Task: estimate the PBEsol+D3 result for Ga$_{2}$SeS (space group P6$_{3}$mc) (uniaxially strained by +2% along [1$\bar{1}$00], zero transverse strain).
Answer: hole conductivity effective mass (directional harmonic mean) 0.273 m_0, strain energy E$_{s}$ 2.590 meV per atom and stress along the uniaxial loading direction (positive for tension) 2.037 GPa

Task: estimate the DFT (PBEsol) result for Al$_{2}$BN$_{3}$ (space group P3m1) (at a pressure of 4 GPa).
Answer: hole conductivity effective mass (directional harmonic mean) 0.851 m_0